formula	space group	case	theory	remark	computed band gap Eg [eV]	measured
MnHgCl₂	C2/m	-	HLE17	-	0.43	-
CdZnTe₂	R3m	-1% biaxial strain in the (0001) plane	HSE06@PBE	-	1.60	-
Ba₂SrSn₃O₉	Cmmm	-	PBE0	-	3.38	-
LiAgVF₆	P312	-	DFT-HSE06	doubtful: the run may have ended in a false, metastable or unconverged electronic or spin state	0.00	-
TaNi₆Cd	P4/mmm	-3% biaxial strain in the (001) plane, other dimensions held	DFT-PBEsol	-	0.00	-
ZrTi₄Se₁₀	P3̄m1	-	r²SCAN+rVV10	-	0.00	-
Zn₂CdTe₃	Cmc2₁	-	DFT-PBEsol	-	1.04	-
PdCl2	Pa-3	-	PBEsol+DMFT	-	0.00	-
Ge2STe	Pmc21	-	DFT-HSE06	-	0.63	-
AgInSe2	Imma	-	DFT-HSE06	-	0.00	AgInSe2 (chalcopyrite, I-42d): band gap 1.24 eV
Cd₂HgS₂Te	Cm	-	DFT-HSE06	-	0.98	-
NiPt	Pmma	-	MS1	-	0.00	Pt0.5Ni0.5 (alloy, disordered fcc, Fm-3m): band gap 0 eV (a metal, no gap)
CsY2TlS4	P-6m2	on the lattice of CsY2TlSe4	DFT-HSE06	-	2.70	-
Pb4Cd2TeSSe4	C2	-1.6% biaxial strain in the (100) plane	M06-SX	-	0.77	-
RePt₂SSe₅	P3m1	-	DFT-HSE06	-	0.00	-
TiIr₄Cu	F4̄3m	-	DFT (LDA)	-	0.00	-
Mg₂Cd₂S₃Se	Cmm2	-	B1WC	-	2.83	-
CdHg₃MgSe₅	Imm2	at 4.5 GPa	r²SCAN+D4	-	0.45	-
VTiPtSe₆	P3m1	-	r²SCAN+rVV10	-	0.00	-
C₇H₆N₂	P2₁	at 0.5 GPa	HSE06+D3	-	4.33	-
tungsten mononitride (WN)	P6₃mc	-	HSE03	-	0.00	-
KC₂N₂I	C2/m	+2% uniaxial strain along [010], other dimensions held	DFT-HSE06	-	5.95	-
PtS	P42/m	+0.75% shear strain between [100] and [001]	sX-LDA	-	1.11	unstrained PtS (P42/mmc): band gap 0.64 eV (thermal gap)
Sn3SSe3Te2	P3m1	P3m1 order with 0% unlike pairs	HSE06+D3(BJ)	-	0.00	-
Ti₂Ru₂CoCuAl₂	I4̄	-	DFT-HSE06	-	0.00	-
Sr₄Hf₃O₁₀	I4/mmm	+1% biaxial strain in the (110) plane, other dimensions held	DFT-HSE06	-	5.22	-
wurtzite-stannite Cu2CdGeS4	Pmn21	-	DFT-HSE06	-	1.79	band gap 2.0 eV (wurtz-stannite, 300 K, average or recommended value)
MnFe₄Pd₂Ni	P4/mmm	-	DFT-PBEsol	-	0.00	-
Au2InBS4	I-4	-	DFT-r2SCAN	-	0.36	-
Cr₂MoVN₄	P6̄m2	-1.5% biaxial strain in the (0001) plane	r²SCAN+rVV10	-	0.00	-
Ba₂SrY₃Ag₃Al₃	Imm2	-	DFT-HSE06	-	0.00	-
TaFeTe₂	P3m1	spins parallel	HSEsol	-	0.00	-